Crystal & Symmetry & Case & Method & Mean atomic volume [Å^3/atom] \\
\hline
fergusonite LuNbO4 & C2/c & -1% uniaxial strain along [010] & HSE12s+SOC & 11.7 \\
trigonal MnCo3Ga2 & P-3m1 & +1.2% uniaxial strain along [1-100] & PBEsol & 11.3 \\
monoclinic La8Cu2Ag & C2/m & - & PET-MAD-S 1.6 (machine-learned potential) & 29.8 \\
HfTaCoSi2 & I-4m2 & - & r2SCAN & 15.6 \\